Simulation summary

Compound, Space group, System, Method, Surface energy γ [J/m2]
MgLaZnIn2 (100) surface, "I-4m2, tetragonal", d_slab = 9.0 Å, PET-OMat-S (machine-learned potential), 0.8
Pt2NiCuAl6, P3m1, "(11-20) surface, 4.1 Å film", MACE-MPA-0 (machine-learned potential), 1.3